When the reaction O-H* + SiH2(NMe2)2 → O-SiH2(NMe2)* + HNMe2 (first ligand exchange) on hydroxylated α-Al2O3(0001) with 15.3 bridging OH per nm² (simulation cell of area 1.37 nm²) is calculated with RPBE//r2SCAN+rVV10 (remark: not checked against measurements), the adsorption energy prior to reaction (negative values indicate binding) is 0.62 eV, the E(separated products) − E(separated reactants) is 0.13 eV, the E(separated products) − E(separated reactants) at the best site found is -0.20 eV, the energy of reaction with all products still adsorbed, relative to the isolated reactants is 0.18 eV and the energy required to desorb the gaseous product is -0.05 eV. When an In atom (bonded to 5 O; 3.82 Å from the defect) at interstitial H (charge +1; as a hydroxyl; nearest metals Zn at 2.4 Å, In at 2.5 Å, Zn at 2.5 Å, In at 2.9 Å and Zn at 3.1 Å) in a-In-Zn-O (cation ratio In:Zn = 2:1) is calculated with LAK on r2SCAN geometries (remark: such values missed their lab check, which had only other elements; a learned potential made the glass), the C_Q(¹¹⁵In) is 326 MHz. We ran LAK on Mg on Hf's site in a stack of amorphous HfO2 between Ru(0001) electrodes (2.9 Å from the electrode's outer plane at interface 1, at a site bonded to 5 O + 3 Ru, 10.5×10¹³ per cm²) (remark: one site in one model) and found that its Bader electrons gained by the electrode from the defect is -0.82 and its QTAIM atomic charge of Mg is 1.75 e. We ran DD-r2SCAN on an interstitial N atom in HfZrO4 (Pc, no. 7) (overall spin moment 0 μB when the defect charge is -1, 1 μB when it is -2) (remark: one charge is never the lowest (negative U); from an extrapolated curve; such barriers missed their lab check, and real ones can be far lower) and found that its classical barrier to electron trapping by the defect in charge state -1, from configuration-coordinate curves is 0.20 eV and its Marcus barrier height for electron trapping at the defect with charge -1 is 0.12 eV.